First-principles data

compound & space group & system & theory & avg. transverse strain ε_T [%] \\
\hline
MgPb₃SnS₅ (magnesium lead tin sulfide) & R3m & -1.2% [0001] uniaxial strain & r²SCAN & 0.412 \\
Nb2MoZn & P4/mmm & -1.5% uniaxial strain along [110] & r²SCAN & 0.530 \\
Cs2SeF2Cl4 & I4/mmm & +2.25% uniaxial strain along [110] & r²SCAN & -0.546 \\
Na₂SnTeO₆ & R3 & +1% [0001] uniaxial strain & r²SCAN & -0.088 \\
Zn₃CoN (zinc cobalt nitride) & P4/mmm & +2% [001] uniaxial strain & r²SCAN & -0.657 \\
MgScNO & P4/mmm & -1.2% uniaxial strain along [001] & r²SCAN & 0.284 \\
CsK₂ScP₂O₈ & P3̄m1 & -2.4% [112̄0] uniaxial strain & r²SCAN & 0.889 \\
1T-NbTe2 & P-3m1 & -1.5% uniaxial strain along [1-100] & r2SCAN+D3(BJ) & 0.400 \\